Simulation summary

* wurtzite gallium mononitride, vacancy–beryllium defect pair (V_Ga–Be_Ga), charge -2, spin 1, about C1 symmetry, nucleus: Ga with 4 N at 1.93 to 1.97 Å, 1.93 Å from the atom with the most spin: r2SCAN on HSE06 geometries (remark: the isotropic part lacks core polarization; in a test radical the isotropic part was over 25% off the all-electron value) A_iso(⁶⁹Ga) -60.7 MHz, b(⁶⁹Ga) (axial hf term, A∥ = a + 2b) 2.09 MHz
* zinc-blende GaAs in F-43m, interstitial Ti, charge +1, spin 3/2, about Td symmetry, nucleus: Ga with 4 As at 2.45 to 2.46 Å, 8.39 Å from the atom with the most spin, mean of 24 alike: DD-PBE0 on HSE06 geometries (remark: the isotropic part lacks core polarization) A_iso(⁶⁹Ga) 2.41 MHz, b(⁶⁹Ga) (axial hf term, A∥ = a + 2b) 0.12 MHz